formula, case, method, remark, migration energy barrier [eV]
tetragonal rutile SnO2, "diffusion of interstitial indium, path: the lowest for long-range travel along one line, charge +3", r²SCAN, not checked against measurements, 0.38
Si-I, "V_{Si}-mediated N_{Si} diffusion, path: the lowest for long-range travel, charge 0", HSE06, -, 3.29